First-principles data

Crystal	Symmetry	Case	Functional	Remark	Result
indium gallium oxide (amorphous, 1 In per 2 Ga)	-	O atom (bonded to 3 Ga; to 1 In and 2 Ga without the defect; 2.58 Å from the defect) at an O vacancy (charge +2; the missing O was bonded to 1 In and 2 Ga; nearest metals Ga at 2.1 Å, Ga at 2.4 Å, Ga at 2.8 Å, In at 3.2 Å and Ga at 3.4 Å)	HSE06 on r²SCAN geometries	such values missed their lab check; a learned potential made the glass; includes a lasting rearrangement of the glass	¹⁷O quadrupole coupling C_Q (eQV_zz/h) 6.49 MHz
monoclinic Ga$_{2}$O$_{3}$	-	Mg$_\text{Ga}$-Zn$_\text{Ga}$ complex, lowest formation energy configuration for each q	DFT-HSE06	the spin is unsure; the supercell may bias an open shell's anisotropy; not checked against measurements	ε(0/-1) − E$_{VBM}$ at ΔV/V = -1.5% (hydrostatic) 0.975 eV; ε(0/-1) − E$_{VBM}$ at ΔV/V = +1.5% (hydrostatic) 1.026 eV; ε(0/-1) − E$_{VBM}$ at -2% biaxial (001) strain 0.887 eV; ε(0/-1) − E$_{VBM}$ at +2% biaxial (001) strain 1.041 eV; (0/-1) charge transition level above the VBM at -1% strain under uniaxial stress along [100] 0.958 eV; (0/-1) charge transition level above the VBM at +1% strain under uniaxial stress along [100] 1.042 eV
bare Nb(110)	-	ordered monolayer of the thiol C18H38S (R-SH → RS* + ½ H2, R = octadecyl), 3.72 molecules per nm², 2 per cell	optB88-vdW on rev-vdW-DF2 geometries	not checked against measurements	monolayer formation energy per molecule from the uncoated substrate and the vapor (negative values favorable) -4.69 eV
theta-Al$_{2}$O$_{3}$	-	Hf$_\text{Al}$-V$_\text{Al}$ complex, lowest formation energy configuration for each q	DFT-HSE06	its two charges lie on unlike sites or axes; not checked against measurements	(2−/−) defect level above the top of the valence band 2.02 eV; dε(-1/-2)/dP, referenced to the VBM -18 meV/GPa; rate of change with pressure of E$_{C}$ − E$_{T}$ for the (-1/-2) level 63 meV/GPa
clean AlN(10-10) surface	-	etch step *AlCl2 + Cl2(g) → *AlCl2-Cl + Cl (on 1 Al and 1 N), where Cl is shared with Al (Cl2 splitting its Cl-Cl bond; once the site has reacted with 2 Cl2), cell area 0.93 nm²	HSE06-D3(BJ)//r²SCAN+rVV10	not checked against measurements; a barrierless path may exist; a higher saddle may lie on the way; a lower path may exist; other bonds change too; the product is barely a minimum; the product isn't quite the equation's; the saddle covers only a later part of the step; the saddle covers only part of the step	energy barrier for the back reaction 0.00 eV
single Ir atom adsorbed on Ag(111) at a biaxial strain of −3%	-	-	r²SCAN+rVV10	functionals disagree on its spin	shortest distance to an Ag atom at the transition state of the lowest-barrier hop 2.60 Å; saddle-point height over the outermost atom of the clean surface, lowest-energy hopping path 1.98 Å; Bader charge at the saddle point for the most favorable hop -0.25 e; adatom spin moment magnitude (Hirshfeld) at the lowest-barrier hopping saddle point 1.59 Bohr magnetons
fourth TS on the aqueous pathway for H$_{3}$PO$_{4}$-induced Ta–O bond cleavage in the TaO(OH)$_{2}$–OTaO(OH)$_{2}$ cluster representing Ta$_{2}$O$_{5}$	-	6 further explicit waters, etchant at 1 mol/L, a path on which the metal first binds the new group; at this point: Ta-O breaks	ωB97M-V/SMD//B3LYP-D4	-	Wiberg bond index of the Ta–O bond to the leaving group 0.09; IAO charge on the central Ta atom 2.02 e; leaving O atom charge (IAO) -0.70 e
amorphous InGaZnO_x (In/Ga/Zn molar ratio 3/1/1)	-	O atom (bonded to 2 In and 1 Ga; to 3 In and 1 Ga without the defect; 3.47 Å from the defect) at an O vacancy holding one H (charge +1; as H on metal; the missing O was bonded to 2 In and 2 Zn; nearest metals Zn at 1.5 Å, In at 2.2 Å, In at 2.3 Å, Zn at 2.3 Å and Zn at 3.4 Å)	LAK on r²SCAN geometries	such values missed their lab check; a learned potential made the glass	¹⁷O quadrupole coupling C_Q (eQV_zz/h) 4.15 MHz
HfZrO4	Pc	W on Hf's site next to Y on Zr's site, an ordered alloy, in its lowest form at each charge	DD-r²SCAN	not checked against measurements	defect relaxation volume for q = 0 2.3 Å3
indium zinc oxide (amorphous, 1 In per 5 Zn)	-	O atom (bonded to 1 In and 3 Zn at 1.96 to 2.23 Å), undefected host, quenched structure no. 3	LAK on r²SCAN geometries	such values missed their lab check; a learned potential made the glass	¹⁷O quadrupole coupling C_Q (eQV_zz/h) -2.71 MHz
rutile-structured TiO$_{2}$ with Ti-site co-substitution of 1 Y and 1 P per 16-f.u. supercell	-	most favorable arrangement found, P1 symmetry, no external stress	DD-PBE0 on r²SCAN+rVV10 geometries	not checked against measurements; the rutile cell can't hold a distortion that may lower it	computed E$_{g}$ 3.40 eV
InGaZnO$_{4}$	-	O PKA, Ga/Zn-ordered layered cell with b shortest and c longest, coordinated by 1 Ga and 3 In, 182-atom cell, 0 K, kick direction [-0.93 1 -0.13], 51° off the closest bond direction, missing the O atom 3.3 Å downrange by 0.7 Å, one MD trajectory at 20.6 eV recoil energy	r²SCAN molecular dynamics	may be off, as a trajectory didn't conserve energy well	primary knock-on atom (PKA) kinetic energy E$_{k}$ at a simulation time of 28.31 fs 6.26 eV; primary knock-on atom (PKA) kinetic energy E$_{k}$ at a simulation time of 41.35 fs 2.66 eV; primary knock-on atom (PKA) kinetic energy E$_{k}$ at a simulation time of 62.16 fs 2.26 eV; primary knock-on atom (PKA) kinetic energy E$_{k}$ at a simulation time of 92.79 fs 0.76 eV; primary knock-on atom (PKA) kinetic energy E$_{k}$ at a simulation time of 140.37 fs 0.22 eV; primary knock-on atom (PKA) kinetic energy E$_{k}$ at a simulation time of 207.97 fs 0.06 eV